Simulation summary

formula	case	method	remark	result
corundum (Al₂O₃)	interstitial fluorine atom (Fᵢ), defect charge +1, concentration 1e20 cm⁻³, carrier-phonon scattering not included	r2SCAN + T-matrix and Boltzmann transport	this method missed its lab check on dopants that give free carriers; the defect's scattering is probably a little low; may not be converged in the phonon mesh	300 K lattice thermal conductivity k⊥c 28.9 W m⁻¹ K⁻¹; lattice thermal conductivity along the c axis at 300 K 31.2 W m⁻¹ K⁻¹
a single Fe adatom on Rh(111)	-	transition-state theory on PBEsol	the same calculation in r2SCAN+rVV10 missed its lab check on barriers	rate constant k_hop(25 °C) per path, easiest direction 8.9e+08 s⁻¹; rate constant k_hop(100 °C) per path, easiest direction 4.5e+09 s⁻¹; rate constant k_hop(250 °C) per path, easiest direction 2.8e+10 s⁻¹; rate constant k_hop(400 °C) per path, easiest direction 7.9e+10 s⁻¹
gas-phase dissociative electron attachment e⁻ + VEt3(OH) → VEt2(OH) + C2H5⁻	-	B2GP-PLYP-D3(BJ)//ωB97X-D3(BJ)	not checked against measurements	thermodynamic threshold energy at 0 K 2.48 eV
WOCl₄/CoSi₂(111), clean surface, Si-Co-Si trilayer termination	adsorbed as the whole molecule, 0.91 per square nanometre	r2SCAN+rVV10	partly dissociated, with a bond stretched by over 18%; at best metastable, as a reacted form is lower in r2SCAN+rVV10	E_def(surface) 0.52 eV; adsorbate deformation energy 4.18 eV; interaction term of the adsorption energy, with adsorbate and surface in their deformed geometries -6.97 eV; non-local van der Waals contribution to the adsorption energy -0.70 eV; ΔZPE_ads 0.00 eV; highest normal-mode wavenumber of the adsorbate in the harmonic approximation 697 cm-1
a-HfO₂ on a-In₃GaZn₂O₈	In atom (bonded to 5 O at 2.11 to 2.28 Å and 1 N at 2.36 Å; bonded to the added N; 2.7 Å into the amorphous In3GaZn2O8 from the interface) at N on O's site with added H (charge 0; 2.4 Å into the amorphous In3GaZn2O8 from the interface) in a stack	HSE06 ΔSCF	atoms' shifts narrowly missed their lab check; one small model of the interface	In 3d binding energy shift relative to the average inside the defect-free amorphous In₃GaZn₂O₈ -0.12 eV
single Rh adatom at a close-packed step of Ag(100)	-	PBEsol	the same calculation in r2SCAN+rVV10 missed its lab check on barriers; the adatom is metastable, as it's lower once it enters or rearranges the surface	upper-terrace diffusion barrier (hopping) 1.090 eV; diffusion barrier for hopping along the lower step edge 0.609 eV; barrier for adatom descent by rolling over the step edge, from the upper-edge site 1.520 eV; Ehrlich-Schwoebel (ES) barrier, hopping mechanism, as descent saddle minus terrace saddle 0.436 eV; exchange barrier for interlayer transport down the step, measured from the upper-edge site 0.389 eV; ES barrier for descent by exchange, E_saddle(step) − E_saddle(terrace) -0.695 eV
amorphous phase of GeSe	reaction Ge-Ge + HCl → Ge-Cl + H-Ge of one molecule with one Ge-Ge bond, at one 2.6 Å bond picked for a low transition state, with the attacked Ge bonded to 3 Se and 1 Ge, and the leaving Ge to 2 Se and 1 Ge at angles of 92° and 93° to the bond, in the product	r2SCAN+rVV10	a learned potential made the glass; the attacked bond doesn't fully break	Bader charge on Ge at the site of attack 0.96 e; net atomic charge of the leaving Ge from Bader analysis 0.83 e; Bader charge on the Cl atom of the molecule -0.60 e; Bader charge q(H) of the transferred atom -0.24 e
amorphous phase of Y₂Si₂O₇	one N2 molecule, at one cell's bottleneck, in a ring of 4 Y, 2 Si and 6 O atoms, centred 1.15 Å from the nearest atom of the undisturbed glass, closest contact N to O 2.32 Å	PBE0-D3(BJ) on r2SCAN+rVV10 geometries	not checked against measurements; a learned potential made the glass; bonds of the glass change; a lower path may be missing	percolation barrier for permeation through the glass, measured from the free gas 3.33 eV; bottleneck energy of the easiest diffusion path through the glass, relative to the most stable site 2.79 eV